Simulation summary

[DFT-r2SCAN] Si (Fd-3m), interstitial Ge at the Frank partial of interstitial type, Burgers vector 1/3⟨111⟩, line along ⟨110⟩, fault plane (111), core structure: 5/7 ring, with every atom fourfold, one defect per 15.4 Å of line (remark: not checked against measurements): ε(+2/0) − E_VBM in the bulk = 0.42 eV